In4NPSb2 (space group R3m, No. 160) by revTPSS (remark: doubtful: it includes the strain energy of another functional's geometry) -> E_form 0.20 eV/atom
tristrontium tungstate (Sr3WO6) (space group C2/m, No. 12), under biaxial strain of +2% in the (010) plane by SevenNet-l3i5 (machine-learned potential) -> strain energy 7.079 meV/atom, mean biaxial stress (tension positive) 3.543 GPa
ordered CuGa0.2Al0.8 (space group P4/mmm, No. 123) by r2SCAN -> theoretical density 6.278 g/cm^3, average nearest-neighbor distance 2.575 Å, a-axis length 3.092 Å, c lattice constant 13.71 Å, average distance from the Cu site to its 8 nearest neighbors 2.580 Å
Ti2TaAl3 (space group Cmmm, No. 65) by PBEsol -> electronic DOS in a window of about ±0.2 eV centered on the Fermi energy 0.669 states/eV per atom
Cd3Hg2ZnSe6 (space group P3m1, No. 156) by PBEsol (remark: without LO-TO splitting) -> maximum zone-center phonon frequency (no LO-TO splitting) 217 cm^-1
IrPt (space group I41/amd) by LDA -> electronic DOS in a window of about ±0.2 eV centered on the Fermi energy 1.140 states/eV per atom, mean carrier speed at the Fermi energy 4.568 10⁵ m/s
AgCu4NiIn2 (space group Pm, No. 6) by LDA -> electronic DOS in a window of about ±0.2 eV centered on the Fermi energy 0.386 states/eV per atom
SnTa2Se4 (space group C2/m, No. 12) by PBEsol -> E_form -0.67 eV/atom